First-principles data

| compound | system | functional | remark | overall reaction energy per atom removed [eV] |
|---|---|---|---|---|
| α-AlF3(11-20) | reaction Al* + 3 F* + 3 H(Me2amd)(g) → Al vacancy + Al(Me2amd)3(g) + 3 HF(g) (Me2amd = N,N'-dimethylacetamidinate) at a top Al atom (originally bonded to 5 F), 1.39 nm² cell | HSE06-D3(BJ)//r2SCAN+rVV10 | r2SCAN+rVV10 missed its lab check on which materials etch | 4.64 |
| HfF4(100) with an extra HfF4 formula unit | reaction Hf* + 4 F* + 2 SiH4(g) → HfH2F2(g) + 2 SiH3F(g) at the added Hf atom (originally bonded to 6 F), lateral cell area of 1.52 nm² | r2SCAN+rVV10 | this method missed its lab check on which materials etch | 4.31 |